[r2SCAN+D3(BJ)+SOC] monoclinic tin bismuth selenide SnBiSe₃ (P2₁/m, #11): calculated energy gap = 0.00 eV